DFT results

Calculations on cleavage along a (10-10) plane decorated with Fe interstitials in hexagonal AlN in P63mc (wurtzite-type, Fe sheet concentration 1.62 nm⁻², i.e. 1 per 4 (1×1) cells of the plane, no net charge, original interplanar gap of 1.79 Å at the cut, each half ending in Al and N, Fe at the surface following cleavage and relaxation) with r2SCAN yield a Bader charge on Fe of 0.04 e, a shortest Fe-N interatomic distance of 2.151 angstrom, a z(Fe) − z(topmost host atom) of 1.47 angstrom and an atomic magnetic moment of iron of 3.23 Bohr magnetons.